First-principles data

Q: What does r2SCAN-L give for orthorhombic intermetallic VGa (Cmmm, orthorhombic)?
A: The atomic volume is 13.8 Å^3/atom.

Task: estimate the DFT-r2SCAN result for trigonal Hg2SeTe (P3m1, trigonal) (under uniaxial strain of +2.25% in the [1-100] direction).
Answer: elastic strain energy 1.681 meV atom⁻¹ and uniaxial stress (+ tensile, − compressive) 0.795 GPa